DD-PBE0 + transition-state theory with r2SCAN prefactors predicts that interstitial hydrogen in low-density amorphous InGaZnO$_4$ (5.53 g/cm³) (N = 168 atoms, sample 4) (remark: a learned potential made the glass; the activation energy is too high, to judge by measurements; corrected for the glass's own relaxation) has an E$_a$(D) of the defect (q = +1, 100–400 °C) of 1.38 eV and a log10 of the Arrhenius prefactor of the diffusivity in cm²/s for charge +1 between 100 and 400 °C of -1.0.

DD-PBE0 + transition-state theory with r2SCAN prefactors gives H interstitial in amorphous Sn-Zn-O (Sn:Zn = 1:2) (N = 154 atoms, sample 3) (remark: a learned potential made the glass; the activation energy is too high, to judge by measurements on In-Ga-Zn oxides) an E$_a$(D) of the defect (q = +1, 100–400 °C) of 1.19 eV and a log10 of the Arrhenius prefactor of the diffusivity in cm²/s for charge +1 between 100 and 400 °C of -1.5.

HSE06 (relaxed in HSE06) + transition-state theory with r2SCAN prefactors predicts that H interstitial in amorphous In-Ga-Zn-O (In:Ga:Zn = 2:2:1) (N = 168 atoms, sample 8) (remark: a learned potential made the glass; the activation energy is too high, to judge by measurements) has an E$_a$(D) of the defect (q = +1, 100–400 °C) of 1.01 eV and a log10 of the Arrhenius prefactor of the diffusivity in cm²/s for charge +1 between 100 and 400 °C of -1.7.

HSE06 (relaxed in HSE06) + transition-state theory with r2SCAN prefactors predicts that interstitial H in amorphous In-Mg oxide (In:Mg = 5:1) (145-atom sample no. 4) (remark: a learned potential made the glass; the activation energy is too high, to judge by measurements on In-Ga-Zn oxides) has an E$_a$(D) of the defect (q = +1, 100–400 °C) of 0.91 eV and a log10 of the Arrhenius prefactor of the diffusivity in cm²/s for charge +1 between 100 and 400 °C of -1.6.

HSE06 + transition-state theory with r2SCAN prefactors gives H interstitial in amorphous In-Ga-Sn-O (In:Ga:Sn = 4:1:1) (mean of the samples) (remark: a learned potential made the glass; the activation energy is too high, to judge by measurements on In-Ga-Zn oxides) an E$_a$(D) of the defect (q = +1, 100–400 °C) of 1.35 eV.

HISS + transition-state theory with r2SCAN prefactors predicts that H interstitial in amorphous In-Hf-Zn-O (In:Hf:Zn = 3:1:2) (mean of the samples) (remark: a learned potential made the glass; the activation energy is too high, to judge by measurements on In-Ga-Zn oxides) has an E$_a$(D) of the defect (q = +1, 100–400 °C) of 1.31 eV.

HSE06 + transition-state theory with r2SCAN prefactors gives H interstitial in amorphous In-Ga-O (In:Ga = 2:1) (N = 180 atoms, sample 4) (remark: a learned potential made the glass; the activation energy is too high, to judge by measurements) an E$_a$(D) of the defect (q = +1, 100–400 °C) of 1.09 eV and a log10 of the Arrhenius prefactor of the diffusivity in cm²/s for charge +1 between 100 and 400 °C of -2.5.

DD-PBE0 + transition-state theory with r2SCAN prefactors gives H interstitial in amorphous In-Si-Zn-O (In:Si:Zn = 3:1:2) (N = 145 atoms, sample 2) (remark: a learned potential made the glass; the activation energy is too high, to judge by measurements on In-Ga-Zn oxides) an E$_a$(D) of the defect (q = +1, 100–400 °C) of 1.32 eV and a log10 of the Arrhenius prefactor of the diffusivity in cm²/s for charge +1 between 100 and 400 °C of -1.5.

DD-PBE0 + transition-state theory with r2SCAN prefactors gives H interstitial in amorphous In-W-Zn-O (In:W:Zn = 3:1:2) (N = 155 atoms, sample 5) (remark: a learned potential made the glass; the activation energy is too high, to judge by measurements on In-Ga-Zn oxides) an E$_a$(D) of the defect (q = +1, 100–400 °C) of 1.15 eV and a log10 of the Arrhenius prefactor of the diffusivity in cm²/s for charge +1 between 100 and 400 °C of -2.1.

DD-PBE0 + transition-state theory with r2SCAN prefactors gives interstitial H in amorphous In-Sn-Zn oxide (In:Sn:Zn = 1:1:1) (mean over samples) (remark: a learned potential made the glass; the activation energy is too high, to judge by measurements on In-Ga-Zn oxides) an E$_a$(D) of the defect (q = +1, 100–400 °C) of 1.32 eV.

HSE06 (relaxed in HSE06) + transition-state theory with r2SCAN prefactors predicts that H interstitial in amorphous In-Sn-O (In:Sn = 9:1) (N = 153 atoms, sample 3) (remark: a learned potential made the glass; the activation energy is too high, to judge by measurements on In-Ga-Zn oxides) has an E$_a$(D) of the defect (q = +1, 100–400 °C) of 1.24 eV and a log10 of the Arrhenius prefactor of the diffusivity in cm²/s for charge +1 between 100 and 400 °C of -0.8.

DD-PBE0 + transition-state theory with r2SCAN prefactors gives vacant O site in amorphous In–Ga–Zn oxide (In:Ga:Zn = 1:1:4) (N = 156 atoms, sample 4) (remark: a learned potential made the glass; not checked against measurements; corrected for the glass's own relaxation) an E$_a$(D) of the defect (q = +2, 100–400 °C) of 1.38 eV and a log10 of the Arrhenius prefactor of the diffusivity in cm²/s for charge +2 between 100 and 400 °C of -1.5.

HSE06 + transition-state theory with r2SCAN prefactors predicts that H interstitial in amorphous In-Ga-Zn-O (In:Ga:Zn = 3:2:1) (N = 174 atoms, sample 1) (remark: a learned potential made the glass; the activation energy is too high, to judge by measurements) has an E$_a$(D) of the defect (q = +1, 100–400 °C) of 1.08 eV and a log10 of the Arrhenius prefactor of the diffusivity in cm²/s for charge +1 between 100 and 400 °C of -2.0.